First-principles data

Ti2CoRhCu2 (Amm2) (1 + 1 superlattice) was studied in SevenNet-0 (machine-learned potential) (remark: doubtful: it relaxed to a cell whose proportions differ from the given one's by over 8%), where its bulk modulus B0 equals 163 GPa.
Within SevenNet-l3i5 (machine-learned potential), TaNbV₂Cr₂ (Imm2) (1/1 superlattice) is found to have a bulk modulus B0 of 224 GPa.
Within PET-OMat-S (machine-learned potential), TiSnS₄ (Imma) (1/1 superlattice) is found to have a bulk modulus B0 of 40 GPa.
PdPbSe (Pca2₁) was studied in MACE-MPA-0 (machine-learned potential), where its bulk modulus B0 equals 59 GPa.
Within PET-OMat-S (machine-learned potential), NbGa (I41/amd) is found to have a bulk modulus B0 of 150 GPa.
Within SevenNet-0 (machine-learned potential), MoCr₅ (Cmmm) is found to have a bulk modulus B0 of 195 GPa.
zinc-blende GaN (F-43m) was studied in DFT (r2SCAN), where its bulk modulus B0 equals 195 GPa. As measured, GaN (hexagonal, P63mc) has a bulk modulus of 188 GPa.
Within DFT (r2SCAN), Rb2CaMgSb2 (P-4m2) is found to have a bulk modulus B0 of 22 GPa.
Within DFT (r2SCAN), VMoNi₄ (Pmmn) (2/2 superlattice) is found to have a bulk modulus B0 of 245 GPa.
Within MACE-MPA-0 (machine-learned potential), BaSrCuO₃ (Pmmn) (2/2 superlattice) is found to have a bulk modulus B0 of 89 GPa.
Within DFT (PBEsol), rock-salt InP (Fm-3m) is found to have a bulk modulus B0 of 85 GPa. In the lab, InP (Fm-3m) shows a bulk modulus of 130 GPa (6-coordinate, high-pressure phase).
Within PET-OMAD-S (machine-learned potential), Ba₂Ca₂SeSTe₂ (Pm) (1/1 superlattice) is found to have a bulk modulus B0 of 40 GPa.
Within PET-OMat-S (machine-learned potential), MnFeCo₆Ga₄ (Cmmm) (1/1 superlattice) is found to have a bulk modulus B0 of 167 GPa.
Within PET-OMat-S (machine-learned potential), Pt₂CuAl₃ (Cmmm) is found to have a bulk modulus B0 of 157 GPa.
SrPbBr (R3̄m) was studied in SevenNet-l3i5 (machine-learned potential), where its bulk modulus B0 equals 27 GPa.
Hf2As (I4/mmm) was studied in PET-OMAD-S (machine-learned potential), where its bulk modulus B0 equals 129 GPa.
Within PET-MAD-S 1.6 (machine-learned potential), Hf₃Zr₃GeBi₂ (P6̄) (1/1 superlattice) is found to have a bulk modulus B0 of 102 GPa.
Within SevenNet-0 (machine-learned potential), Cr₂HfZrTa₂C₆ (Pmn2₁) (2/2 superlattice) (remark: not the ground state) is found to have a bulk modulus B0 of 255 GPa.
Within MACE-MPA-0 (machine-learned potential), Fe₄Al₃Si (P4/mmm) is found to have a bulk modulus B0 of 173 GPa.
Within MACE-MPA-0 (machine-learned potential), Nb₅V₅Cr₂ (Pmmm) (1/1 superlattice) is found to have a bulk modulus B0 of 187 GPa.
Within PET-OMat-S (machine-learned potential), Sr2MgGa7 (P-4m2) is found to have a bulk modulus B0 of 44 GPa.
Within HSE06+D3(BJ), NbSe₂H (R3m) is found to have a bulk modulus B0 of 70 GPa.
V3Mo3Si2 (R-3) (2 + 2 superlattice) was studied in PET-OMAD-S (machine-learned potential), where its bulk modulus B0 equals 220 GPa.
ZrTiPt₂Si₄ (C2/m) (2/2 superlattice) was studied in SevenNet-0 (machine-learned potential) (remark: doubtful: it relaxed to a cell whose proportions differ from the given one's by over 8%), where its bulk modulus B0 equals 147 GPa.
CVMo (P3̄m1) (2/2 superlattice) was studied in PET-MAD-S 1.6 (machine-learned potential), where its bulk modulus B0 equals 233 GPa.
Within EAM (force field), NiAuAg₂ (R3m) is found to have a bulk modulus B0 of 121 GPa.
Within PET-MAD-S 1.6 (machine-learned potential), PdAuSn₈ (C222) (1/1 superlattice) is found to have a bulk modulus B0 of 54 GPa.
1T-platinum diselenide was studied in optB88-vdW, where its bulk modulus B0 equals 41 GPa.
BaCaCu2AsSb (Pmm2) (2 + 2 superlattice) was studied in PET-OMat-S (machine-learned potential), where its bulk modulus B0 equals 51 GPa.
Within hybrid DFT (HSE06), CrMoP2 (P-6m2) (2 + 2 superlattice) is found to have a bulk modulus B0 of 229 GPa.
hcp Ag (P63/mmc) was studied in EAM (force field), where its bulk modulus B0 equals 105 GPa. Measurements on Ag (fcc, Fm-3m) find a bulk modulus of 103 GPa (isothermal).
Within PET-OMAD-S (machine-learned potential), Mg₄Ru₂CuAg (P4/mmm) (1/1 superlattice) is found to have a bulk modulus B0 of 103 GPa.